Computed values

crystal & system & method & remark & result \\
\hline
α-Al₂O₃ (0001) (hydroxylated, bridging OH: 15.3 nm⁻²) & Zr atom (in C9H24N3Zr; bonded to 3 N, and to 3 O of the surface) of the adsorbed product of the step O-H* + Zr(NEtMe)4 → O-Zr(NEtMe)3* + HNEtMe, adsorbate coverage of 0.73 per nm² & PBEsol ΔSCF on r²SCAN+rVV10 geometries & not checked against measurements; the product may have lower forms; less sure for a transition metal in a compound & core-level Zr 3d5/2 binding-energy shift (relative to Zr bonded to 4 N in gaseous Zr(NEtMe)4) -0.77 eV \\
hydroxylated monoclinic ZrO2(-111), with 4.5 bridging OH per nm² & surface Zr atom (bonded to 7 O, and to F of the adsorbate; 1.5 Å below the adsorbate-free surface's top heavy atom) beside intact adsorbed HF, coverage 0.75 per nm² & HSE06 ΔSCF on r²SCAN+rVV10 geometries & its lab check passed, but had no case like this; at best metastable, as a reacted form is lower; less sure for a transition metal in a compound & ΔBE(Zr 3d5/2) vs. the substrate peak 0.39 eV \\
uncovered (110) face of tungsten & Zr atom (bonded to 4 N) of intact adsorbed Zr(NMe2)4, adsorbate coverage of 0.88 per nm² & PBEsol ΔSCF on r²SCAN+rVV10 geometries & not checked against measurements; at best metastable, as a reacted form is lower; less sure for a transition metal in a compound & core-level Zr 3d5/2 binding-energy shift (relative to Zr bonded to 4 N in gaseous Zr(NMe2)4, after adding the adsorbate-free surface's work function) -0.43 eV \\
hexagonal La₂O₃(0001) hydroxylated to 10.0 OH groups/nm² & Zr atom (in C6H17N2OZr; bonded to 2 N and O, and to 2 O of the surface) of the adsorbed product of the step O-Zr(NEtMe)3* + H2O → O-Zr(NEtMe)2(OH)* + HNEtMe (earlier: Zr(NEtMe)4 binds at O-H and loses NEtMe as HNEtMe), adsorbate coverage of 0.83 per nm² & r²SCAN ΔSCF on r²SCAN+rVV10 geometries & not checked against measurements; one of several forms of this termination; the surface is metastable, as it has a lower form; the product may have lower forms; a little less sure, as it converged slowly; less sure for a transition metal in a compound & core-level Zr 3d5/2 binding-energy shift (relative to Zr bonded to 4 N in gaseous Zr(NEtMe)4) -0.73 eV; final-state (screening) part of the Zr 3d5/2 shift (relative to Zr bonded to 4 N in gaseous Zr(NEtMe)4) -0.56 eV \\